First-principles data

r2SCAN with HSE06 band edges predicts that an Y monovacancy (V_Y) in orthorhombic Y₄N₂S₃ [Pnnm] (Wyckoff site 4g, x = 0.28, y = 0.16, z = 0) has a charge-state transition level (-/+) referenced to the VBM of 1.41 eV, a charge-state transition level (-/+) under the CBM of 0.71 eV, a charge-state transition level (3-/-) referenced to the VBM of 1.74 eV and a charge-state transition level (3-/-) under the CBM of 0.39 eV.
DD-RSH-CAM predicts that a S monovacancy (V_S) in cubic ordered Mg₀.₇₅Hg₀.₂₅S [P4̄3m] (remark: further charges may be stable) has a charge-state transition level (0/2+) referenced to the VBM of 2.23 eV and a charge-state transition level (0/2+) under the CBM of 1.58 eV.
r2SCAN with HSE06 band edges gives an In monovacancy (V_In) in monoclinic indium disilicate (In₂Si₂O₇) [C2/m] a charge-state transition level (3-/2-) referenced to the VBM of 3.10 eV and a charge-state transition level (3-/2-) under the CBM of 1.61 eV.
r2SCAN with HSE06 band edges predicts that Dy on Cu's site in ilmenite-type CuVO3 [R-3] (remark: further charges may be stable; 4f levels left out) has a charge-state transition level (+/2+) referenced to the VBM of 1.37 eV, a charge-state transition level (+/2+) under the CBM of 0.09 eV, a charge-state transition level (0/+) referenced to the VBM of 1.43 eV and a charge-state transition level (0/+) under the CBM of 0.02 eV.
HSE gives a N interstitial (Nᵢ) in chalcopyrite Ga₀.₅Al₀.₅N a charge-state transition level (+/2+) referenced to the VBM of 0.48 eV, a charge-state transition level (+/2+) under the CBM of 3.75 eV, a charge-state transition level (0/+) referenced to the VBM of 2.07 eV, a charge-state transition level (0/+) under the CBM of 2.16 eV, a charge-state transition level (-/0) referenced to the VBM of 3.18 eV and a charge-state transition level (-/0) under the CBM of 1.05 eV.
r2SCAN with HSE06 band edges gives a Be interstitial (Beᵢ) in tetragonal ordered BeSe₀.₅S₀.₅ [I4̄2d] (remark: further charges may be stable) a charge-state transition level (0/2+) referenced to the VBM of 2.84 eV and a charge-state transition level (0/2+) under the CBM of 0.86 eV.
r2SCAN with HSE06 band edges gives a Mo-for-As substitution (Mo_As) in triclinic Ag₂CuAsO₄ [P1] a charge-state transition level (0/+) referenced to the VBM of 0.99 eV and a charge-state transition level (0/+) under the CBM of 0.11 eV.
r2SCAN with HSE06 band edges gives B on Ge's site in GeSi7 [P-43m] a charge-state transition level (-/0) referenced to the VBM of 0.05 eV and a charge-state transition level (-/0) under the CBM of 0.92 eV.
r2SCAN with HSE06 band edges gives a Mg-for-Y substitution (Mg_Y) in monoclinic NaY(PO₄)F [C2/m] (remark: further charges may be stable) a charge-state transition level (-/0) referenced to the VBM of 1.85 eV and a charge-state transition level (-/0) under the CBM of 5.67 eV.
r2SCAN with HSE06 band edges predicts that O on Te's site in LaAgOTe [P4/nmm] has a charge-state transition level (2-/0) referenced to the VBM of 0.80 eV, a charge-state transition level (2-/0) under the CBM of 1.59 eV, a charge-state transition level (3-/2-) referenced to the VBM of 2.20 eV, a charge-state transition level (3-/2-) under the CBM of 0.20 eV, a charge-state transition level (4-/3-) referenced to the VBM of 2.24 eV and a charge-state transition level (4-/3-) under the CBM of 0.15 eV.
HSE predicts that a Ni-for-Zr substitution (Ni_Zr) in Ruddlesden-Popper Ba₂ZrO₄ [I4/mmm] (remark: further charges may be stable) has a charge-state transition level (-/0) referenced to the VBM of 0.96 eV, a charge-state transition level (-/0) under the CBM of 3.64 eV, a charge-state transition level (2-/-) referenced to the VBM of 1.63 eV and a charge-state transition level (2-/-) under the CBM of 2.97 eV.
HSE gives a Cl-for-O substitution (Cl_O) in y-YDS (4f site at (0.33, 0.08, 0.59)) (remark: further charges may be stable) a charge-state transition level (-/+) referenced to the VBM of 5.41 eV and a charge-state transition level (-/+) under the CBM of 1.66 eV.
r2SCAN with HSE06 band edges predicts that a Cu monovacancy (V_Cu) in tetragonal YCuOSe [P4/nmm] has a charge-state transition level (-/0) referenced to the VBM of 0.04 eV and a charge-state transition level (-/0) under the CBM of 2.39 eV.
r2SCAN with HSE06 band edges gives Ca vacancy in CaTiTeO6 [P312] (remark: further charges may be stable) a charge-state transition level (2-/2+) referenced to the VBM of 1.44 eV and a charge-state transition level (2-/2+) under the CBM of 2.85 eV.
DD-RSH-CAM predicts that a C monovacancy (V_C) in orthorhombic CH₁₀AlFN₂O₆P₂ [Cmcm] has a charge-state transition level (0/2+) referenced to the VBM of 3.47 eV, a charge-state transition level (0/2+) under the CBM of 6.64 eV, a charge-state transition level (2-/0) referenced to the VBM of 8.09 eV and a charge-state transition level (2-/0) under the CBM of 2.02 eV.
HSE gives an Al-for-Ge substitution (Al_Ge) in orthorhombic ordered Sn₀.₈₇₅Ge₀.₁₂₅O₂ [Immm] (remark: further charges may be stable) a charge-state transition level (-/0) referenced to the VBM of 0.64 eV and a charge-state transition level (-/0) under the CBM of 2.20 eV.
DD-RSH-CAM predicts that a N monovacancy (V_N) in monoclinic strontium thiocyanate (Sr(SCN)₂) [C2/c] (remark: further charges may be stable) has a charge-state transition level (0/+) referenced to the VBM of 2.95 eV, a charge-state transition level (0/+) under the CBM of 3.58 eV, a charge-state transition level (2-/0) referenced to the VBM of 4.42 eV, a charge-state transition level (2-/0) under the CBM of 2.10 eV, a charge-state transition level (3-/2-) referenced to the VBM of 5.78 eV and a charge-state transition level (3-/2-) under the CBM of 0.74 eV.
r2SCAN with HSE06 band edges gives a S-on-Zn antisite (S_Zn) in 4H-zinc(II) sulfide (Wyck. 2b, frac. coords. 1/3 2/3 0.25) a charge-state transition level (+/2+) referenced to the VBM of 0.17 eV, a charge-state transition level (+/2+) under the CBM of 3.24 eV, a charge-state transition level (0/+) referenced to the VBM of 0.67 eV, a charge-state transition level (0/+) under the CBM of 2.74 eV, a charge-state transition level (-/0) referenced to the VBM of 1.96 eV and a charge-state transition level (-/0) under the CBM of 1.45 eV.
DD-RSH-CAM predicts that interstitial As in HfSiO4 [I41/amd] has a charge-state transition level (3+/5+) referenced to the VBM of 3.20 eV, a charge-state transition level (3+/5+) under the CBM of 5.71 eV, a charge-state transition level (+/3+) referenced to the VBM of 4.46 eV, a charge-state transition level (+/3+) under the CBM of 4.45 eV, a charge-state transition level (0/+) referenced to the VBM of 5.28 eV and a charge-state transition level (0/+) under the CBM of 3.64 eV.
DD-RSH-CAM gives an O monovacancy (V_O) in rhombohedral tricalcium silicate [R3m] (on the 3a site, fractional coordinates 0, 0, 0.94) (remark: further charges may be stable; The perfect crystal gains by a distortion that a defect or a carrier set off in another calculation, so it is probably unstable at 0 K, and these numbers are for the undistorted form) a charge-state transition level (+/2+) referenced to the VBM of 4.51 eV, a charge-state transition level (+/2+) under the CBM of 2.15 eV, a charge-state transition level (0/+) referenced to the VBM of 5.70 eV and a charge-state transition level (0/+) under the CBM of 0.96 eV.
r2SCAN+rVV10 with HSE06 band edges predicts that a N-for-S substitution (N_S) in rhombohedral RbYS₂ [R3̄m] has a charge-state transition level (-/0) referenced to the VBM of 0.93 eV and a charge-state transition level (-/0) under the CBM of 2.33 eV.
r2SCAN with HSE06 band edges predicts that a F-for-S substitution (F_S) in monoclinic LaAg₃P₂S₈ [C2/c] (on the 8f position with (x, y, z) = (0.14, 0.25, 0.31)) has a charge-state transition level (-/+) referenced to the VBM of 1.43 eV and a charge-state transition level (-/+) under the CBM of 1.61 eV.
r2SCAN with HSE06 band edges gives a Sm-for-Cd substitution (Sm_Cd) in rhombohedral CdAl₄As₄Se [R3m] (remark: further charges may be stable; 4f levels left out) a charge-state transition level (-/+) referenced to the VBM of 2.05 eV and a charge-state transition level (-/+) under the CBM of 0.19 eV.
PBE0 predicts that an Al-for-Zr substitution neighboring a Ca-for-Zr substitution (Al_Zr–Ca_Zr) in monoclinic zirconium oxide (remark: the host may rearrange around Al_Zr–Ca_Zr(-1)) has a charge-state transition level (3-/-) referenced to the VBM of 2.29 eV.
r2SCAN with HSE06 band edges gives an Al interstitial defect (Alᵢ) in diamond cubic silicon (remark: further charges may be stable) a charge-state transition level (0/+) referenced to the VBM of 1.12 eV and a charge-state transition level (0/+) under the CBM of 0.03 eV. Experimentally, Si (Fd-3m) has a defect level above the valence band of 0.17 eV (for Al, donor, interstitial, after irradiation).
HSE gives an O monovacancy (V_O) in triclinic C₁₆H₁₇N₃O₄ [P1̄] (atomic position 2i: 0.39, 0.95, 0.74) a charge-state transition level (0/+) referenced to the VBM of 0.05 eV and a charge-state transition level (0/+) under the CBM of 2.54 eV.
r2SCAN with HSE06 band edges predicts that N on Ga's site in Sr3GaN3 [P63/m] has a charge-state transition level (0/2+) referenced to the VBM of 1.22 eV and a charge-state transition level (0/2+) under the CBM of 0.21 eV.
HSE gives Co on Al's site in Sr3Al2P4 [C2/c] a charge-state transition level (-/0) referenced to the VBM of 0.27 eV, a charge-state transition level (-/0) under the CBM of 1.70 eV, a charge-state transition level (2-/-) referenced to the VBM of 1.76 eV and a charge-state transition level (2-/-) under the CBM of 0.21 eV.
DD-RSH-CAM predicts that an Al-for-Ge substitution (Al_Ge) in triclinic ordered Ge₀.₃₁₂₅Si₀.₆₈₇₅ [P1] (on the 1a site, fractional coordinates 0.49, 0.43, 0.69) has a charge-state transition level (-/0) referenced to the VBM of 0.03 eV and a charge-state transition level (-/0) under the CBM of 0.97 eV.
r²SCAN gives Si on Hf's site next to Zr on Hf's site in monoclinic HfO2 [P21/c] a charge-state transition level (0/+) referenced to the VBM of 0.11 eV and a charge-state transition level (-/0) referenced to the VBM of 3.91 eV.
PBE0 gives a Sr-for-Hf substitution neighboring a Ta-for-Hf substitution (Sr_Hf–Ta_Hf) in monoclinic ordered Hf₀.₅Zr₀.₅O₂ [Pc] (ordered alloy) (remark: the host may rearrange around Sr_Hf–Ta_Hf(+2); the host may rearrange around Sr_Hf–Ta_Hf(+1)) a charge-state transition level (+/2+) referenced to the VBM of 0.94 eV.
HSE gives a W-for-Nb substitution (W_Nb) in monoclinic Ca₄Nb₂O₉ [P2₁/c] (Wyck. 4e, frac. coords [0.33, 0.51, 0.16]) a charge-state transition level (0/+) referenced to the VBM of 4.02 eV, a charge-state transition level (0/+) under the CBM of 0.92 eV, a charge-state transition level (-/0) referenced to the VBM of 4.67 eV, a charge-state transition level (-/0) under the CBM of 0.28 eV, a charge-state transition level (2-/-) referenced to the VBM of 4.78 eV and a charge-state transition level (2-/-) under the CBM of 0.17 eV.